Formula; Space group; System; Method; Force from third-order IFCs as % of that from second-order IFCs at classical thermal displacements; Four-phonon percentage of the total scattering rate of heat-carrying phonons; off-diagonal contribution to lattice thermal conductivity in percent
SrRuO4; I4_1/amd, tetragonal; temperature: 300 K; DFT-r2SCAN; 18; 21; 11
AlCr5Se8; F-43m; at 600 K; DFT-r2SCAN; 25; 9; 4
Cu2HgGeSe2S2; C2, monoclinic; temperature: 300 K; DFT-r2SCAN; 23; 25; 7
Ag2InGaS4; I-4, tetragonal; temperature: 300 K; DFT-r2SCAN; 22; 35; 13
TiGe2O6; C2/c, monoclinic; temperature: 600 K; DFT-r2SCAN; 20; 42; 40
HfGeO4; I4_1/amd, tetragonal; temperature: 600 K; DFT-r2SCAN; 18; 9; 9
Cu2ZnSiSe2S2; Fmm2, orthorhombic; temperature: 300 K; DFT-r2SCAN; 20; 13; 2
BaGaF5; P2_12_12_1, orthorhombic; temperature: 300 K; DFT-r2SCAN; 20; 11; 28
Hf3Zn3N; Fd-3m, cubic; temperature: 300 K; DFT-r2SCAN; 14; 6; 6
SrMg2V2O8; I4_1cd, tetragonal; temperature: 300 K; DFT-r2SCAN; 14; 14; 42
double perovskite Sr2AlTaO6; Fm-3m, cubic; temperature: 300 K; DFT-r2SCAN; 12; 16; 8
Li2CuO2; Immm, orthorhombic; temperature: 600 K; DFT-r2SCAN; 28; 12; 4
spinel ZnCr2S4; Fd-3m; at 300 K; DFT-r2SCAN; 16; 5; 1
SiC; P6_3mc, hexagonal; temperature: 300 K; DFT-r2SCAN; 10; 1; 1
Sr2ScGaSe5; Cmc2_1, orthorhombic; temperature: 300 K; r²SCAN+rVV10; 20; 8; 9
Y2Ag2Se3S; Cm, monoclinic; temperature: 300 K; DFT-r2SCAN; 23; 14; 14
AlPSe; C2/m, monoclinic; temperature: 600 K; r²SCAN+rVV10; 23; 16; 2
CaZn2P2; P-3m1, trigonal; temperature: 600 K; DFT-r2SCAN; 30; 13; 6
CuGaSeS; Cc; at 600 K; DFT-r2SCAN; 29; 20; 5
LaFe3(BO3)4; R32; at 600 K; r²SCAN+U; 19; 27; 36
BaLaAgTe2S; Cmcm, orthorhombic; temperature: 300 K; r²SCAN+rVV10; 21; 10; 5
LuNbO4; P2/c; at 600 K; DFT-r2SCAN; 19; 9; 19
Sr3Sc(BO3)3; R-3, rhombohedral; temperature: 600 K; DFT-r2SCAN; 19; 18; 46
AgCrZrS4; Imma, orthorhombic; temperature: 600 K; DFT-r2SCAN; 28; 20; 23